Simulation summary

Compound; Space group; System; Theory; Remark; Result
Ca2Cr3O8; C2/m; (110) surface, 5.1 Å film; hybrid DFT (HSE06); doubtful: it includes the strain energy of another functional's geometry; surface energy 0.6 J/m2
CaZn2Bi2; P-3m1; (10-11) facet, 10.4-Å-thick slab; vdW-DF3-opt1; -; electron affinity 3.9 eV
SrPdTe; I41md; (110) surface, 9.4 Å film; DFT-PBEsol; -; surface energy 0.6 J/m2
MnFe2Ni; I4/mmm; (100) facet, 6.9-Å-thick slab; hybrid DFT (HSE06); doubtful; work function 4.2 eV